We ran rVV10 on triclinic ordered SrBr0.75Cl0.25I [#1] (remark: doubtful: the cell and its end members may not have kept one structure) and found that its enthalpy of mixing ΔH_mix from the C2/m end members SrBrI and SrClI is 9.720 meV per atom.